Simulation summary

| Compound | System | Theory | A_iso(¹³C) [MHz] | b(¹³C) (where A∥ = a + 2b) [MHz] | Atomic spin population (Voronoi partitioning) [electrons] | net s-electron spin within the atom's projector augmented-wave sphere [electrons] | p-orbital spin population in the atom's PAW sphere [electrons] |
|---|---|---|---|---|---|---|---|
| 4H-carborundum | Ru replacing Si (RuSi), 4H polytype, charge -1, spin 1/2, on the hexagonal site of Si, about Cs symmetry, nucleus: C with 3 Si at 1.85 to 1.87 Å and 1 Ru at 2.00 Å, 2.0 Å from the atom with the most spin, mean of 2 alike | HSE06 | -9.03 | 3.18 | 0.034 | -0.001 | 0.005 |